Calculated properties

r2SCAN+rVV10 run on fluorophenol [P21] finished: hole effective mass at 9° from [101] = 4.1 m_0, mh* along b = 12 m_0, hole effective mass at 18° from [10−1] = 32 m_0
r2SCAN+rVV10 run on K2 Mn1 S6 U2 [C2/m] finished: formation energy = -1.6 eV atom⁻¹